r2SCAN run on Cu (space group Fm3̄m), pair of substitutional iridium (replacing copper) and interstitial carbon atoms, 3.16 Å pair in a 108-site cell, 3 host atoms common to both first shells, C–Cu coordination number 6 finished: d_min(C-Cu) = 1.91 Å